Computed values

When trigonal InGa2Sb2Bi (space group P3m1) is calculated with DFT-PBEsol (remark: doubtful), the density of states N(E) averaged over approximately E_F ± 0.2 eV is 0.044 states/eV per atom.